Simulation summary

When an O atom (bonded to 1 In, 1 Ga and 1 Zn; 3.38 Å from the defect) at an O vacancy (charge 0; the missing O was bonded to 1 In, 1 Ga and 1 Zn; nearest metals Zn at 1.4 Å, Ga at 1.7 Å, In at 1.9 Å, Zn at 2.8 Å and Zn at 3.4 Å) in low-density amorphous InGaZnO4 (5.53 g/cm³) is calculated with r2SCAN (remark: such values missed their lab check; a learned potential made the glass), the NQCC C_Q for ¹⁷O is 5.24 MHz and the quadrupolar asymmetry parameter η_Q is 0.69.
When a surface O atom (bonded to H and Si, and to Al of the adsorbate; donating an H bond to O; 0.1 Å below the adsorbate-free surface's top heavy atom) beside intact adsorbed AlMeCl2 on non-crystalline SiO2 carrying 4.1 OH per nm² of surface (θ = 0.69 nm⁻²) is calculated with HSE06 ΔSCF on r²SCAN+rVV10 geometries (remark: its lab check passed, but had no case like this; one small patch, and a learned potential made the glass; the surface is metastable, as it has a lower form), the O 1s core-level binding energy (CLBE, from the surface's pre-adsorption vacuum level, aligned to one measured peak) is 539.25 eV and the ΔE_B(O 1s) relative to the substrate line is 1.08 eV.